First-principles data

(112)-oriented tetragonal AgCuHgSiS4 surface (I-4, No. 82), outermost layer S, subsurface 2 S and, on the other side, outermost layer S, subsurface AgCuHgSi / DFT (r2SCAN) / surface energy averaged over both terminations 0.45 J/m2 / mean surface stress (fxx + fyy)/2 (tension positive) 0.1 N/m
rhombohedral LaAlO3 (R-3c, No. 167), Ge interstitial migration, rhombohedral, charge state 0 / hybrid DFT (HSE06) (remark: r2SCAN's barrier changed by -0.39 eV from the smaller supercell to the larger, so it may not be converged in the cell's size) / migration barrier in all three dimensions 1.59 eV
cubic MgAg2In (Fm-3m, No. 225), dilute solid solution of aluminum / DFT (r2SCAN) (remark: it replaces In; with a chemical potential of -0.15 eV for the replaced atom) / solution energy relative to the elemental solute -0.17 eV
AgCdInS3 (Cm), (010) surface, ending in AgCdInS3 over AgCdInS3, from the bulk band edges / hybrid DFT (HSE06) / ionization energy 6.08 eV